{"compound": "elementary step IrCl(CO)3* → IrCl(CO)2* + CO* over Ir(111) in the presence of 5.8 preadsorbed CH3 species per nm²", "system": "1.03 nm² cell", "method": "harmonic transition-state theory on r2SCAN+rVV10//rev-vdW-DF2", "remark": "the same calculation in rev-vdW-DF2 missed its lab check on clean surfaces' barriers; an adsorbed state may be short-lived; the saddle has no imaginary mode on a rigid slab; the layer rearranges into a higher form than its reference, and a lower one may exist; may be too fast, as any rise to the separated fragments isn't counted", "log10 k_fwd (s⁻¹) at 200 °C": 9.7, "log10 k_fwd (s⁻¹) at 300 °C": 10.3, "log10 k_fwd (s⁻¹) at 400 °C": 10.7}
{"compound": "In2O3 (Ia-3) doped with chlorine to 4.8×10²⁰ cm⁻³ (1.04% of the oxygen sites)", "system": "periodic array of neutral dopants, at the undoped r2SCAN lattice, no spin-orbit coupling", "method": "LAK on r2SCAN geometries", "remark": "the same calculation in HSE06 missed its lab check", "theoretical electron-induced band gap change in the pristine host (jellium model, equal carrier density) [eV]": -0.002, "optical gap widening in a charged cell of the undoped host with as many extra electrons and a uniform positive background [eV]": 0.820, "optical effective mass m*_opt of the dopant-free host with as many extra electrons and a uniform neutralizing background [m₀]": 0.334, "Drude plasma frequency of the pristine host with the same electron concentration and a uniform compensating background [eV]": 1.40}